First-principles data

fluorinated ZnO(10-10) surface of wurtzite, 11.9 F per nm², surface Zn atom (bonded to 2 F and O, and to Cl of the adsorbate; 1.3 Å below the adsorbate-free surface's top heavy atom) beside reacted HCl (split into Cl (on Zn) and H (on O)), coverage 0.75 per nm²; PBEsol ΔSCF on r2SCAN+rVV10 geometries (remark: its lab check passed, but had no case like this; the surface is metastable, as it has a lower form; its calibration, in a metal, may not carry over; other products may be lower); Zn 2p3/2 BE (vs. E_vac of the adsorbate-free surface, one-point calibration to experiment): 1028.59 eV